DFT results

crystal & symmetry & case & functional & remark & magnetic moment [μB per atom] \\
\hline
V$_{4}$Ni$_{2}$O$_{9}$F$_{3}$ & #38 & - & PBE+U & - & 0.39 \\
PbCaV$_{2}$O$_{6}$ & #123 & - & PBEsol & doubtful & 0.07 \\
Lu$_{2}$Mn$_{3}$B$_{2}$P$_{4}$ & #65 & - & PBE & - & 0.28 \\
CuFeCl$_{4}$ & - & 2D sheet, strained +1% along both in-plane axes & PBE & - & 0.83 \\
VSn$_{2}$S$_{6}$ & #164 & - & rev-vdW-DF2 & - & 0.11 \\
MnNiV$_{2}$O$_{6}$ & #2 & - & r2SCAN & - & 0.30 \\
cobalt monoantimonide (CoSb) & #194 & lattice parameters set to CoAs values & AM05 & - & 0.00 \\
vanadium(III) oxychloride (VOCl) & #59 & +1.5% (001) biaxial strain & rVV10 & - & 0.67 \\